- NF3 on a-Si3N4 with 4.3 NH2 and 4.3 NH per nm², adsorbed without dissociation, 0.86/nm²: HSE06-D3//r2SCAN+rVV10 (remark: not checked against measurements; one small patch, and a learned potential made the glass; the surface is metastable, as it has a lower form; at best metastable, as a reacted form is lower in r2SCAN+rVV10) adsorption energy, negative when adsorption is favourable -0.19 eV
- atomic F adsorbed on Si/Ti-terminated C54-TiSi2(131) (axes a < b < c): RPBE//rev-vdW-DF2 (remark: the same calculation in rev-vdW-DF2 missed its lab check) surface binding energy of the adsorbate, Eb (negative if bound) -5.46 eV, energy of formation from HF(g) and H2(g) -1.78 eV
- atomic N adsorbed on hydroxylated wurtzite ZnO(10-10), with 3.0 terminal OH, 3.0 bridging OH and 3.0 H2O per nm², coverage of 0.75 nm⁻²: r2SCAN+rVV10 (remark: not checked against measurements; at best metastable, as a reacted form is lower in r2SCAN+rVV10; a bond of the surface opens) adsorption energy, negative when adsorption is favourable -0.96 eV, adsorption energy E_ads, with ½ E(N2) as the adsorbate reference 3.83 eV
- TiCl4 on clean Si0.5Ge0.5(100)-p(2×2) with buckled dimers, adsorbed without dissociation, 0.82/nm²: r2SCAN+rVV10 (remark: this method missed its lab check; partly dissociated, with a bond stretched by over 18%; one random arrangement of the alloy; at best metastable, as a reacted form is lower in r2SCAN+rVV10) adsorption energy, negative when adsorption is favourable -1.60 eV
- bare m-ZrO2(-111) with adsorbed Si2H6, adsorbed without dissociation, 0.75/nm²: ωB97M-V//r2SCAN+rVV10 (remark: not checked against measurements; at best metastable, as a reacted form is lower in r2SCAN+rVV10) adsorption energy, negative when adsorption is favourable -1.05 eV
- adsorbed CH3CH2CH3 on the silicon-terminated (210) surface of HfSi (indexed with b < c < a): optB88-vdW//rev-vdW-DF2 (remark: the same calculation in rev-vdW-DF2 missed its lab check) surface binding energy of the adsorbate, Eb (negative if bound) -0.54 eV, energy of formation from CH4(g) and H2(g) 0.79 eV
- Si(OEt)4 adsorbed on Ge(100)-(2×1), with one Cl on each dimer atom, adsorbed without dissociation, 0.78/nm²: rev-vdW-DF2//r2SCAN+rVV10 (remark: not checked against measurements) adsorption energy, negative when adsorption is favourable -0.52 eV
- SiF4 adsorbed on a bare TiN(100) slab, adsorbed without dissociation, 0.86/nm²: r2SCAN+rVV10 (remark: this method missed its lab check) adsorption energy, negative when adsorption is favourable -1.81 eV
- SiHCl3 on p(2×1)-O/W(110), 0.5 ML O in threefold hollows, adsorbed without dissociation, 0.88/nm²: vdW-DF2 (remark: not checked against measurements; at best metastable, as a reacted form is lower in r2SCAN+rVV10) adsorption energy, negative when adsorption is favourable -0.40 eV
- SiMe3Cl adsorbed on fluorinated monoclinic HfO2(001), with 7.6 bridging F per nm², coverage 0.95 per nm², intact: ωB97M-V//r2SCAN+rVV10 (remark: not checked against measurements; one of several forms of this termination; the surface is metastable, as it has a lower form; at best metastable, as a reacted form is lower in r2SCAN+rVV10) adsorption energy, negative when adsorption is favourable -0.88 eV
- SiCl4/Si(100)-(2×1)-F (one F bonded to each dimer atom), adsorbed without dissociation, 0.85/nm²: rev-vdW-DF2//r2SCAN+rVV10 (remark: not checked against measurements) adsorption energy, negative when adsorption is favourable -0.24 eV
- TiCl4 adsorbate on the clean (110) face of rutile-structured SnO2, adsorbed without dissociation, 0.78/nm²: r2SCAN+rVV10 (remark: not checked against measurements; partly dissociated, with a bond stretched by over 18%; depends on the slab's thickness; at best metastable, as a reacted form is lower in r2SCAN+rVV10) adsorption energy, negative when adsorption is favourable -2.12 eV
- Pt(MeCp)Me3 adsorbed on Ru(0001), with a full layer of H in fcc hollows, adsorbed without dissociation, 0.99/nm²: rev-vdW-DF2 (remark: not checked against measurements) adsorption energy, negative when adsorption is favourable -0.60 eV
- adsorbed Si2H6 on the silicon-terminated (111) surface of CoSi2 already bearing 6.3 CH2CHCH2 per square nanometer, periodic surface cell of 1.12 square nanometres: rev-vdW-DF2 (remark: this method missed its lab check on clean surfaces; the surface itself rearranges; the search may have missed a lower arrangement of the layer) surface binding energy of the adsorbate, Eb (negative if bound) -0.37 eV, change in E_ads with respect to the pristine surface (positive = less strongly bound) -0.02 eV
- SiF4 on dehydrated amorphous SiO2 with strained, exposed Si and 1.4 free OH/nm², adsorbed without dissociation, 0.69/nm²: RPBE-D3//r2SCAN+rVV10 (remark: the same calculation in r2SCAN+rVV10 missed its lab check; one small patch, and a learned potential made the glass; the surface is metastable, as it has a lower form; at best metastable, as a reacted form is lower in r2SCAN+rVV10) adsorption energy, negative when adsorption is favourable -0.27 eV
- benzaldehyde adsorbed on amorphous Al2O3 with 7.2 OH per nm², coverage 0.90 per nm², intact: RPBE-D3//r2SCAN+rVV10 (remark: not checked against measurements; one small patch, and a learned potential made the glass; the surface is metastable, as it has a lower form) adsorption energy, negative when adsorption is favourable -1.04 eV